compound  system  theory  length of the Al–N bond at the defect center in a supercell of 64 lattice sites with single-k-point sampling [Å]
sphalerite zinc selenide  aluminum-on-zinc substitution complexed with a nitrogen-on-selenium substitution, trigonal C_3v center, charge q = 0  PBEsol at r²SCAN's lattice  1.871